Relaxed structures from a DFT study of interstitial Co at the 30° Shockley partial in Ge (Fd-3m)

They can include metastable forms and reference structures, such as a clean host or a free molecule. Learned potentials proposed many of the starting structures, and made any amorphous part.

The defect in the dipole's cell (CoGe576, net moment 1.4 μB), relaxed in r2SCAN:
577
Lattice="21.4749 -19.7064 0.976 20.3655 19.7064 -0.8394 0 0 16.0607" pbc="T T T"
Ge 12.514 9.424 -0.334
Ge 28.773 10.251 -0.278
Ge 17.225 6.144 -0.161
Ge 26.499 6.958 -0.186
Ge 26.474 9.409 -0.198
Ge 14.855 10.235 -0.215
Ge 14.879 12.705 -0.191
Ge 17.28 3.685 -0.091
Ge 24.252 3.682 -0.073
Ge 24.192 6.137 -0.134
Ge 19.547 6.957 -0.133
Ge 19.526 9.417 -0.149
Ge 21.846 10.233 -0.146
Ge 21.853 12.693 -0.116
Ge 17.218 13.517 -0.125
Ge 24.168 13.513 -0.145
Ge 24.206 15.971 -0.077
Ge 21.947 2.86 -0.048
Ge 17.278 15.98 -0.043
Ge 19.618 16.808 -0.024
Ge 19.747 -0.416 0.09
Ge 15.198 0.404 0.076
Ge 22.046 0.404 0.07
Ge 19.892 -2.871 0.196
Ge 12.934 -0.429 0.156
Ge 12.97 -2.901 0.288
Ge 26.894 -2.857 0.279
Ge 29.334 -6.941 0.429
Ge 32.165 0.642 0.35
Ge 10.748 -6.303 0.461
Ge 31.668 -6.08 0.53
Ge 10.741 -3.896 0.459
Ge 31.681 -3.583 0.478
Ge 8.41 -7.023 0.584
Ge 6.142 -2.893 0.7
Ge 34.078 -2.864 0.85
Ge 6.205 -0.407 0.875
Ge 3.949 0.43 0.976
Ge 41.286 -0.425 1.12
Ge 38.995 0.412 1.182
Ge 4.234 2.888 1.205
Ge 34.34 -0.429 1.258
Ge 6.603 3.69 1.282
Ge 6.65 6.157 1.371
Ge 34.563 3.773 1.482
Ge 34.588 6.208 1.535
Ge 8.998 6.943 1.582
Ge 11.347 10.274 1.643
Ge 32.312 2.869 1.744
Ge 13.712 6.137 1.749
Ge 29.96 7.01 1.679
Ge 29.943 9.448 1.702
Ge 9.6 -0.653 1.794
Ge 11.435 2.811 1.755
Ge 13.755 3.671 1.834
Ge 27.671 6.144 1.808
Ge 16.041 6.958 1.829
Ge 16.029 9.423 1.807
Ge 25.315 10.225 1.819
Ge 25.314 12.676 1.843
Ge 18.46 2.862 1.941
Ge 25.429 2.865 1.934
Ge 20.774 3.679 1.947
Ge 27.73 3.687 1.864
Ge 20.715 6.137 1.884
Ge 23.029 6.953 1.874
Ge 23.003 9.409 1.858
Ge 18.358 10.236 1.854
Ge 18.374 12.699 1.885
Ge 20.7 13.518 1.9
Ge 25.544 0.407 2.035
Ge 20.753 15.977 1.977
Ge 23.075 16.807 1.954
Ge 16.287 -0.42 2.137
Ge 23.247 -0.416 2.071
Ge 30.306 -0.325 2.1
Ge 11.748 0.384 2.135
Ge 18.587 0.407 2.095
Ge 18.761 -16.818 2.197
Ge 21.084 -15.988 2.174
Ge 21.072 -3.689 2.213
Ge 16.423 -2.877 2.228
Ge 23.385 -2.871 2.219
Ge 21.139 -13.527 2.252
Ge 16.529 -12.687 2.305
Ge 23.466 -12.707 2.267
Ge 16.529 -10.237 2.334
Ge 23.486 -10.244 2.3
Ge 18.84 -9.419 2.295
Ge 25.815 -9.427 2.347
Ge 18.817 -6.964 2.282
Ge 25.809 -6.961 2.327
Ge 14.174 -6.166 2.349
Ge 21.13 -6.146 2.272
Ge 14.13 -3.711 2.293
Ge 28.11 -3.661 2.325
Ge 28.138 -6.131 2.408
Ge 9.582 -3.009 2.433
Ge 30.433 -2.786 2.414
Ge 30.494 -10.277 2.514
Ge 11.897 -9.463 2.457
Ge 11.883 -7.024 2.48
Ge 32.839 -6.946 2.577
Ge 7.255 -6.217 2.61
Co 32.495 0.515 2.579
Ge 7.277 -3.778 2.653
Ge 35.19 -6.167 2.784
Ge 7.579 0.377 2.8
Ge 35.235 -3.701 2.871
Ge 37.596 -2.89 2.945
Ge 2.834 -0.426 2.976
Ge 0.551 0.417 3.039
Ge 37.821 -0.423 3.169
Ge 35.538 0.429 3.299
Ge 7.802 2.825 3.272
Ge 35.684 2.907 3.45
Ge 10.177 6.083 3.626
Ge 33.43 6.998 3.565
Ge 10.173 3.586 3.687
Ge 31.124 3.81 3.709
Ge 31.105 6.233 3.673
Ge 12.511 6.94 3.728
Ge 12.515 9.425 3.681
Ge 28.789 10.239 3.735
Ge 26.51 6.961 3.823
Ge 26.48 9.414 3.815
Ge 14.853 10.24 3.803
Ge 14.872 12.712 3.83
Ge 14.95 2.854 3.886
Ge 28.873 2.876 3.882
Ge 17.273 3.678 3.926
Ge 24.26 3.681 3.937
Ge 17.218 6.139 3.855
Ge 24.202 6.138 3.879
Ge 19.542 6.955 3.882
Ge 19.525 9.415 3.864
Ge 21.846 10.234 3.867
Ge 21.86 12.694 3.895
Ge 17.211 13.522 3.893
Ge 24.179 13.514 3.867
Ge 24.227 15.974 3.932
Ge 28.95 0.413 4.024
Ge 21.955 2.861 3.964
Ge 17.265 15.986 3.977
Ge 19.603 16.809 3.997
Ge 19.792 -0.415 4.094
Ge 26.671 -0.411 4.075
Ge 15.074 0.401 4.124
Ge 22.089 0.405 4.073
Ge 22.22 -16.817 4.175
Ge 17.629 -15.982 4.23
Ge 24.559 -15.986 4.196
Ge 17.596 -3.697 4.236
Ge 24.568 -3.693 4.249
Ge 19.899 -2.872 4.209
Ge 12.767 -0.455 4.233
Ge 17.669 -13.524 4.296
Ge 24.621 -13.524 4.278
Ge 19.985 -12.703 4.268
Ge 26.961 -12.713 4.343
Ge 19.996 -10.243 4.3
Ge 22.316 -9.426 4.303
Ge 15.346 -6.976 4.343
Ge 22.298 -6.966 4.289
Ge 17.652 -6.152 4.291
Ge 24.62 -6.152 4.317
Ge 12.972 -2.903 4.31
Ge 26.884 -2.861 4.289
Ge 13.068 -10.275 4.432
Ge 26.989 -10.243 4.369
Ge 15.367 -9.428 4.351
Ge 29.337 -6.944 4.444
Ge 29.327 -9.428 4.491
Ge 10.701 -6.174 4.484
Ge 31.674 -6.089 4.549
Ge 10.684 -3.711 4.49
Ge 31.682 -3.598 4.482
Ge 8.407 -7.021 4.601
Ge 6.186 -2.924 4.705
Ge 6.402 -0.457 4.821
Ge 34.066 -2.841 4.869
Ge 4.101 0.409 4.939
Ge 32.203 0.634 4.969
Ge 41.214 -0.424 5.16
Ge 38.922 0.416 5.231
Ge 4.256 2.878 5.208
Ge 34.359 -0.401 5.297
Ge 6.617 3.681 5.276
Ge 6.659 6.152 5.375
Ge 34.567 3.766 5.49
Ge 34.585 6.203 5.555
Ge 9.004 6.942 5.592
Ge 32.279 2.961 5.664
Ge 29.966 6.994 5.722
Ge 29.947 9.436 5.729
Ge 11.348 10.273 5.661
Ge 11.405 2.794 5.785
Ge 13.702 6.125 5.768
Ge 27.666 6.153 5.83
Ge 16.034 6.949 5.845
Ge 16.027 9.416 5.82
Ge 25.314 10.222 5.833
Ge 13.738 3.653 5.854
Ge 27.713 3.7 5.881
Ge 20.717 6.137 5.896
Ge 23.03 6.952 5.883
Ge 23.003 9.407 5.871
Ge 18.358 10.232 5.867
Ge 18.378 12.696 5.894
Ge 25.309 12.672 5.863
Ge 20.705 13.516 5.91
Ge 30.239 -0.367 6.016
Ge 18.465 2.862 5.952
Ge 25.419 2.864 5.956
Ge 20.776 3.68 5.958
Ge 20.762 15.977 5.982
Ge 23.087 16.809 5.959
Ge 16.322 -0.422 6.102
Ge 23.233 -0.417 6.11
Ge 18.611 0.407 6.077
Ge 25.528 0.406 6.08
Ge 18.751 -16.817 6.222
Ge 21.076 -15.986 6.196
Ge 21.069 -3.691 6.23
Ge 16.427 -2.879 6.234
Ge 23.381 -2.873 6.235
Ge 21.133 -13.526 6.27
Ge 16.526 -12.69 6.319
Ge 23.46 -12.703 6.285
Ge 16.526 -10.238 6.35
Ge 23.483 -10.241 6.316
Ge 18.838 -9.421 6.313
Ge 18.814 -6.965 6.302
Ge 25.807 -6.961 6.342
Ge 21.127 -6.148 6.29
Ge 14.135 -3.716 6.314
Ge 28.102 -3.666 6.336
Ge 11.577 0.358 6.257
Ge 11.898 -9.469 6.443
Ge 25.813 -9.427 6.365
Ge 11.886 -7.031 6.442
Ge 14.179 -6.171 6.356
Ge 28.136 -6.135 6.42
Ge 30.43 -2.805 6.413
Ge 30.495 -10.278 6.527
Ge 32.839 -6.948 6.596
Ge 7.248 -6.222 6.631
Ge 9.551 -2.999 6.581
Ge 7.256 -3.786 6.702
Ge 35.183 -6.152 6.806
Ge 35.22 -3.678 6.893
Ge 2.895 -0.422 6.928
Ge 7.397 0.416 6.921
Ge 37.585 -2.884 6.97
Ge 0.605 0.417 7.001
Ge 37.755 -0.416 7.239
Ge 9.532 -0.647 7.255
Ge 7.767 2.849 7.304
Ge 35.456 0.44 7.359
Ge 35.656 2.908 7.479
Ge 10.168 6.087 7.645
Ge 33.428 7.01 7.585
Ge 10.155 3.593 7.709
Ge 31.153 3.723 7.718
Ge 31.129 6.176 7.709
Ge 12.507 6.939 7.745
Ge 12.515 9.423 7.695
Ge 28.776 10.245 7.743
Ge 26.498 6.961 7.841
Ge 26.474 9.411 7.831
Ge 14.855 10.237 7.814
Ge 14.88 12.708 7.836
Ge 14.965 2.853 7.898
Ge 28.87 2.892 7.892
Ge 17.281 3.684 7.938
Ge 17.226 6.142 7.867
Ge 24.191 6.138 7.894
Ge 19.548 6.957 7.896
Ge 19.527 9.416 7.878
Ge 21.847 10.232 7.882
Ge 21.854 12.692 7.911
Ge 17.221 13.517 7.903
Ge 24.169 13.512 7.883
Ge 29.035 0.439 7.993
Ge 21.944 2.86 7.981
Ge 24.248 3.683 7.954
Ge 17.282 15.979 7.981
Ge 24.208 15.97 7.95
Ge 19.622 16.808 8.005
Ge 19.746 -0.417 8.118
Ge 26.739 -0.409 8.083
Ge 15.199 0.404 8.106
Ge 22.046 0.403 8.094
Ge 22.235 -16.817 8.181
Ge 24.573 -15.989 8.199
Ge 19.891 -2.873 8.225
Ge 12.934 -0.43 8.186
Ge 17.611 -15.984 8.251
Ge 17.661 -13.525 8.315
Ge 24.628 -13.527 8.285
Ge 19.98 -12.705 8.286
Ge 19.996 -10.245 8.316
Ge 22.316 -9.426 8.32
Ge 22.301 -6.965 8.304
Ge 17.641 -6.151 8.308
Ge 24.623 -6.149 8.333
Ge 17.588 -3.693 8.252
Ge 24.569 -3.688 8.264
Ge 12.971 -2.901 8.318
Ge 26.89 -2.863 8.304
Ge 26.968 -12.721 8.353
Ge 26.99 -10.249 8.382
Ge 15.361 -9.431 8.369
Ge 15.335 -6.979 8.362
Ge 13.05 -10.249 8.45
Ge 29.326 -9.431 8.506
Ge 29.33 -6.947 8.46
Ge 10.749 -6.304 8.489
Ge 10.741 -3.897 8.489
Ge 31.666 -3.595 8.502
Ge 8.412 -7.028 8.609
Ge 31.666 -6.09 8.563
Ge 6.143 -2.892 8.728
Ge 34.038 -2.828 8.903
Ge 6.208 -0.407 8.899
Ge 3.953 0.431 8.998
Ge 41.302 -0.426 9.142
Ge 39.019 0.415 9.201
Ge 4.236 2.889 9.233
Ge 6.604 3.69 9.311
Ge 34.258 -0.378 9.37
Ge 6.65 6.157 9.401
Ge 34.563 3.764 9.529
Ge 34.583 6.203 9.573
Ge 8.999 6.943 9.612
Ge 29.952 7.021 9.71
Ge 29.94 9.457 9.73
Ge 11.349 10.271 9.674
Ge 9.599 -0.652 9.822
Ge 11.435 2.811 9.785
Ge 32.255 3.005 9.761
Ge 13.713 6.136 9.779
Ge 27.664 6.156 9.841
Ge 16.031 9.419 9.833
Ge 25.316 10.226 9.848
Ge 13.756 3.671 9.864
Ge 27.711 3.702 9.902
Ge 20.715 6.137 9.914
Ge 16.043 6.955 9.858
Ge 23.029 6.953 9.903
Ge 23.004 9.409 9.887
Ge 18.36 10.234 9.882
Ge 18.379 12.696 9.911
Ge 25.314 12.677 9.873
Ge 20.704 13.515 9.928
Ge 18.461 2.862 9.972
Ge 25.417 2.868 9.966
Ge 20.774 3.679 9.977
Ge 20.759 15.975 10.003
Ge 23.081 16.806 9.982
Ge 23.237 -0.417 10.1
Ge 30.092 -0.386 10.064
Ge 18.588 0.406 10.124
Ge 25.529 0.41 10.062
Ge 18.767 -16.818 10.227
Ge 21.088 -15.986 10.204
Ge 21.069 -3.69 10.244
Ge 23.381 -2.872 10.249
Ge 16.287 -0.42 10.166
Ge 11.748 0.384 10.165
Ge 21.14 -13.527 10.282
Ge 16.524 -12.69 10.339
Ge 23.466 -12.708 10.297
Ge 23.484 -10.245 10.33
Ge 18.837 -9.421 10.326
Ge 18.815 -6.966 10.313
Ge 21.127 -6.148 10.303
Ge 14.13 -3.711 10.323
Ge 16.423 -2.877 10.258
Ge 16.526 -10.239 10.366
Ge 25.813 -9.431 10.378
Ge 25.802 -6.966 10.358
Ge 14.174 -6.166 10.379
Ge 28.131 -6.143 10.44
Ge 28.087 -3.676 10.356
Ge 30.409 -2.815 10.437
Ge 32.247 0.651 10.4
Ge 30.495 -10.277 10.544
Ge 11.896 -9.461 10.489
Ge 11.882 -7.022 10.511
Ge 9.582 -3.009 10.462
Ge 32.843 -6.949 10.606
Ge 7.256 -6.217 10.636
Ge 7.277 -3.778 10.681
Ge 35.193 -6.163 10.809
Ge 7.577 0.377 10.829
Ge 35.238 -3.695 10.892
Ge 37.609 -2.896 10.972
Ge 2.85 -0.427 11
Ge 0.573 0.417 11.058
Ge 37.891 -0.437 11.196
Ge 35.627 0.394 11.299
Ge 7.802 2.825 11.302
Ge 35.696 2.88 11.484
Ge 33.43 7.006 11.603
Ge 10.173 3.585 11.718
Ge 31.104 3.883 11.738
Ge 10.177 6.082 11.656
Ge 31.09 6.29 11.724
Ge 12.516 9.423 11.712
Ge 12.512 6.938 11.758
Ge 26.478 9.418 11.847
Ge 14.855 10.233 11.828
Ge 28.785 10.248 11.764
Ge 14.95 2.854 11.917
Ge 28.871 2.889 11.906
Ge 17.219 6.139 11.885
Ge 24.199 6.14 11.911
Ge 19.542 6.955 11.913
Ge 26.506 6.966 11.858
Ge 19.526 9.415 11.894
Ge 21.847 10.233 11.898
Ge 14.879 12.703 11.85
Ge 21.86 12.694 11.926
Ge 17.218 13.513 11.921
Ge 24.179 13.514 11.898
Ge 28.894 0.416 12.032
Ge 21.953 2.863 11.997
Ge 17.274 3.678 11.957
Ge 24.259 3.683 11.974
Ge 17.277 15.974 12.001
Ge 24.228 15.974 11.963
Ge 19.613 16.805 12.023
Ge 19.789 -0.414 12.125
Ge 26.63 -0.412 12.114
Ge 22.086 0.406 12.105
Ge 22.227 -16.816 12.202
Ge 24.564 -15.985 12.225
Ge 19.898 -2.871 12.24
Ge 15.075 0.401 12.154
Ge 17.633 -15.984 12.257
Ge 17.671 -13.526 12.327
Ge 24.624 -13.523 12.308
Ge 19.986 -12.704 12.298
Ge 19.996 -10.244 12.331
Ge 22.316 -9.426 12.334
Ge 22.296 -6.967 12.32
Ge 17.652 -6.151 12.322
Ge 24.618 -6.153 12.349
Ge 17.596 -3.696 12.266
Ge 24.562 -3.694 12.281
Ge 12.972 -2.902 12.34
Ge 26.877 -2.86 12.323
Ge 12.767 -0.454 12.263
Ge 26.963 -12.712 12.373
Ge 26.989 -10.242 12.4
Ge 15.368 -9.424 12.383
Ge 15.346 -6.973 12.374
Ge 13.069 -10.268 12.465
Ge 29.328 -9.428 12.522
Ge 29.337 -6.944 12.475
Ge 10.7 -6.171 12.514
Ge 10.683 -3.708 12.521
Ge 31.686 -3.596 12.513
Ge 8.404 -7.014 12.63
Ge 31.676 -6.09 12.573
Ge 6.187 -2.925 12.735
Ge 34.08 -2.854 12.901
Ge 6.403 -0.458 12.853
Ge 4.101 0.408 12.972
Ge 32.292 0.639 12.972
Ge 41.258 -0.429 13.182
Ge 38.983 0.415 13.244
Ge 4.257 2.878 13.238
Ge 34.446 -0.42 13.288
Ge 6.618 3.681 13.307
Ge 6.659 6.152 13.405
Ge 34.583 3.761 13.515
Ge 34.591 6.202 13.586
Ge 9.004 6.942 13.623
Ge 32.278 2.998 13.663
Ge 11.348 10.274 13.69
Ge 11.404 2.794 13.815
Ge 13.702 6.125 13.799
Ge 29.951 7.028 13.765
Ge 29.94 9.462 13.765
Ge 13.738 3.653 13.885
Ge 27.724 3.697 13.922
Ge 20.716 6.138 13.928
Ge 27.665 6.153 13.862
Ge 16.035 6.949 13.876
Ge 23.029 6.953 13.916
Ge 16.027 9.416 13.85
Ge 23.002 9.408 13.903
Ge 18.358 10.231 13.899
Ge 25.313 10.223 13.866
Ge 18.379 12.694 13.927
Ge 25.308 12.673 13.895
Ge 20.705 13.516 13.942
Ge 30.228 -0.356 13.976
Ge 18.464 2.864 13.984
Ge 25.425 2.868 13.991
Ge 20.776 3.681 13.991
Ge 20.762 15.976 14.015
Ge 23.087 16.809 13.991
Ge 16.323 -0.421 14.133
Ge 23.225 -0.416 14.145
Ge 18.612 0.408 14.109
Ge 25.516 0.41 14.125
Ge 18.762 -16.818 14.247
Ge 21.083 -15.984 14.224
Ge 21.138 -13.524 14.299
Ge 16.53 -12.687 14.348
Ge 23.463 -12.701 14.315
Ge 23.486 -10.238 14.346
Ge 18.839 -9.42 14.343
Ge 18.814 -6.964 14.333
Ge 21.127 -6.147 14.321
Ge 14.135 -3.713 14.344
Ge 21.069 -3.69 14.262
Ge 16.427 -2.877 14.265
Ge 23.381 -2.872 14.269
Ge 11.576 0.358 14.288
Ge 16.528 -10.236 14.38
Ge 25.816 -9.422 14.395
Ge 25.811 -6.956 14.372
Ge 14.18 -6.167 14.386
Ge 28.108 -3.652 14.368
Ge 30.442 -2.793 14.44
Ge 11.897 -9.462 14.474
Ge 11.886 -7.025 14.473
Ge 28.142 -6.126 14.451
Ge 30.496 -10.278 14.558
Ge 32.84 -6.946 14.625
Ge 9.55 -2.998 14.612
Ge 7.247 -6.221 14.664
Ge 7.255 -3.785 14.734
Ge 35.193 -6.174 14.826
Ge 35.242 -3.712 14.911
Ge 37.601 -2.895 14.99
Ge 2.897 -0.422 14.966
Ge 0.607 0.416 15.042
Ge 7.395 0.415 14.955
Ge 37.819 -0.429 15.227
Ge 9.531 -0.646 15.288
Ge 7.766 2.848 15.336
Ge 35.539 0.416 15.353
Ge 35.666 2.895 15.506
Ge 33.431 7.018 15.612
Ge 10.155 3.593 15.74
Ge 10.168 6.087 15.676
Ge 31.131 6.187 15.726
Ge 31.193 3.735 15.783
Ge 12.506 6.94 15.775
Ge 14.965 2.854 15.929
Ge 28.906 2.873 15.917
Ge 26.752 -0.405 16.113
Ge 29.075 0.413 16.059
Ge 22.235 -16.817 16.212
Ge 24.573 -15.989 16.23
Ge 17.617 -15.987 16.274
Ge 17.665 -13.526 16.343
Ge 24.629 -13.526 16.316
Ge 19.983 -12.705 16.315
Ge 19.998 -10.244 16.346
Ge 22.303 -6.964 16.335
Ge 17.643 -6.148 16.339
Ge 17.588 -3.692 16.283
Ge 24.574 -3.687 16.295
Ge 26.969 -12.72 16.383
Ge 26.991 -10.247 16.413
Ge 15.364 -9.426 16.399
Ge 22.318 -9.425 16.35
Ge 15.337 -6.975 16.392
Ge 24.625 -6.147 16.364
Ge 13.054 -10.243 16.478
Ge 29.328 -9.428 16.536
